Simulation summary

Within PET-MAD-S 1.6+D3(BJ) (machine-learned potential), IrNaS2 (P-3m1, #164) is found to have a volume of 17.5 Å³ per atom. PdNiCo6Fe (Cm, #8) was studied in MACE-MPA-0 (machine-learned potential), where its bulk modulus B0 equals 178 GPa.